Computed values

Within HSE, Zr in an interstitial position in silicon (Si) (charge +2, spin 1, about C3v symmetry, nucleus: Si with 4 Si at 2.33 to 2.36 Å, 4.85 Å from the atom with the most spin, mean of 3 alike) is found to have a site spin magnetisation (Voronoi-cell integration) of 0.013 electrons, a l = 0 projected spin population in the atom's PAW sphere of 0.003 electrons, an atomic p spin population ρp (PAW sphere) of 0.003 electrons and a d contribution to the site's PAW-sphere spin magnetisation of 0.001 electrons.